Computed values

Formula; Case; Functional; Remark; Electron barrier from the Fermi level to the oxide's CBM [eV]
a stack of amorphous Al2O3 between TaN(001) electrodes; interface 1; DFT-PBEsol; "one small model of the interface; the same calculation in HSE06 failed its lab check"; 0.08